Q: What does r2SCANh, of the electrons alone, at long wavelengths give for La3In5O12 (Ia-3d)?
A: The birefringence δ is 0.000 and the refractive index is 1.997.

Task: estimate the r2SCANh, of the electrons alone, at long wavelengths result for R-Nb2O5 (C2/m).
Answer: birefringence δ 0.075 and refractive index 2.107
Measurements on Nb2O5 (B, C2/c) find a refractive index of 2.64 (at 632.8 nm).

Task: estimate the r2SCAN, of the electrons alone, at long wavelengths result for Sn7Zr3O20 (Cmmm, no. 65).
Answer: birefringence δ 0.120 and refractive index 2.059

Task: estimate the PBE0, of the electrons alone, at long wavelengths result for MgPbF4 (Cmc21, no. 36).
Answer: birefringence δ 0.066 and refractive index 1.613

Task: estimate the PBEsol, on the structure from r2SCAN, of the electrons alone, at long wavelengths result for AgGdTe2 (P-421m, no. 113).
Answer: birefringence δ 0.150 and refractive index 3.531

Q: What does HSE06, on the structure from r2SCAN+U, of the electrons alone, at long wavelengths give for double perovskite WNiCa2O6?
A: The birefringence δ is 0.022 and the refractive index is 2.097.

Task: estimate the r2SCAN, of the electrons alone, at long wavelengths result for Bi24Sb2O41 (P222, no. 16).
Answer: birefringence δ 0.049 and refractive index 2.364

Q: What does HSE06, on the structure from r2SCAN+U, of the electrons alone, at long wavelengths give for Mo2La3O10 (P1, no. 1)?
A: The birefringence δ is 0.109 and the refractive index is 2.099.